r²SCAN run on 4H-zinc sulphide (11-20) surface, outermost layer ZnS, subsurface ZnS finished: surface energy per unit area = 0.52 J m⁻²
r²SCAN run on Fe3SnGe2 (space group P6/mmm), neutral Ge vacancy, Ge-rich (remark: ends as Fe on Ge's site beside a vacancy of Fe) finished: defect formation energy without geometry optimisation = 2.11 eV, ΔM_net = 0.8 μB